Calculations on the reaction O-H* + MoCp2H2 → O-MoH2(C5H5)* + CpH (MoCp2H2 = bis(cyclopentadienyl)dihydridomolybdenum) on methylated a-SiO2 (SiOCH model) with 2.8 Si-CH3 and 1.4 OH per nm² (1.45 nm² cell, gas at 10 Pa) with transition-state theory on optB88-vdW//r2SCAN+rVV10 (remark: r2SCAN+rVV10 missed its lab check on sticking probabilities; one patch of a glass that a learned potential made; the slab may have a lower form) yield an Arrhenius E_a of the reaction from the adsorbed state at 250 °C of 1.61 eV, a decadic logarithm of the rate coefficient in s⁻¹ for reaction out of the adsorbed state at 250 °C of -4.0, a log10 of the rate constant of the reverse reaction in s⁻¹ at 250 °C of 3.0 and a log10 γ (γ = reaction probability per collision) at 250 °C of -12.3.